{"formula": "KInP₂S₇", "sg": "C2, #5", "case": "neutral S vacancy (V_S) (site 2 of 4), 33-atom supercell, referenced to the pure elements", "xc": "PBE", "formation energy E_f [eV]": 0.90}